First-principles data

crystal & space group & system & method & remark & result \\
\hline
Ga$_{3}$Ag$_{3}$Ca(010) slab & P2$_{1}$/m & 8.7 Å film & vdW-DF-C09 & doubtful: it includes the strain energy of another functional's geometry & γ$_{surf}$ 1.07 J m-2 \\
In$_{4}$Ir$_{5}$Fe(110) slab & P4/mmm & 8.5 Å film & GGA-PBEsol & - & average distance from each atom to its closest neighbor 2.666 Å; film thickness measured between the outermost atomic centers 7.002 Å; shortest interatomic distance 2.451 Å \\
Zn$_{3}$ScMg & Cmcm & - & HSE & doubtful: it includes the strain energy of another functional's geometry & formation energy -0.25 eV atom⁻¹ \\
tantalum(IV) selenide & - & substitutional Nb impurity at the Ta site (Nb$_{Ta}$) in a sheet, 1 in 12 & HSE & doubtful: it includes the strain energy of another functional's geometry & energy of substitution -0.66 eV \\
Ta$_{2}$Ba$_{3}$O$_{7}$ & I4/mmm & - & GGA-PBEsol & - & formation energy -2.94 eV atom⁻¹ \\
aluminium tetraoxycarbide & Cmc2$_{1}$ & substitutional P impurity at the Al site (P$_{Al}$) (site 1 of 3), 6.25% P & r²SCAN & - & computed widest gap in the density of states around E$_{F}$ 1.975 eV; computed energy of the lowest unoccupied state relative to the highest occupied state 1.975 eV \\
ordered Y$_{2}$HfAs$_{2.5}$P$_{0.5}$ & Cm & - & revTPSS & - & density of states N(E) averaged over approximately E$_{F}$ ± 0.4 eV 0.281 states/eV per atom \\
Mo$_{4}$WTi$_{5}$Ta$_{2}$ & I4/mmm & - & MACE-MPA-0 (machine-learned potential) & - & θ$_{D}$ from the mean sound velocity 233.3 K \\
Fe$_{4}$RuZr$_{5}$(110) slab & P4/mmm & 4.5 Å film & GGA-PBEsol & - & γ$_{surf}$ 2.00 J m-2 \\
Ni$_{6}$CoFe$_{3}$(010) slab & P2$_{1}$/m & 8.0 Å film & r2SCAN+rVV10 & - & density of states N(E) averaged over approximately E$_{F}$ ± 0.2 eV 0.658 states/eV per atom; spin polarization near the Fermi level -60.87 %; largest on-site spin moment 3.210 μB \\
AlAgSiSe$_{4}$ & I$\bar{4}$ & - & HSE & - & bulk modulus K 35 GPa \\
Mo$_{3}$W$_{2}$Ta & P4/mmm & neutral W vacancy (V$_{W}$), 24-atom cell, from the pure elements & SG4 & doubtful: it includes the strain energy of another functional's geometry & E$_{f}$ 4.32 eV \\
ordered In$_{0.5}$Al$_{0.5}$P$_{0.25}$Sb$_{0.75}$ & P$\bar{4}$m2 & neutral Al on the P site (Al$_{P}$), 32-atom cell, from the pure elements & PET-OMat-S (machine-learned potential) & - & E$_{f}$ 1.84 eV \\
ordered Mg$_{0.5}$Zn$_{0.5}$Se & Pmn2$_{1}$ & substitutional Al impurity at the Zn site (Al$_{Zn}$), 25% Al & HSE & - & computed widest gap in the density of states around E$_{F}$ 2.590 eV; computed energy of the lowest unoccupied state relative to the highest occupied state 0.000 eV \\
Hf4InGaN2 & P-6m2 & - & GGA-PBEsol & - & elastic tensor component C$_{33}$ 261.9 GPa; elastic tensor component C$_{44}$ 112.6 GPa; Poisson's ratio (Voigt–Reuss–Hill average) 0.242; longitudinal wave speed c$_{L}$ in a polycrystal 4.960 km s⁻¹; polycrystalline transverse sound velocity 2.894 km s⁻¹; θ$_{D}$ from the mean sound velocity 381.1 K \\
ordered Cd$_{0.2}$Zn$_{0.8}$Se$_{0.2}$Te$_{0.8}$(100) slab & Imm2 & 6.4 Å film & HSE & - & average distance from each atom to its closest neighbor 2.561 Å; film thickness measured between the outermost atomic centers 4.669 Å; shortest interatomic distance 2.397 Å \\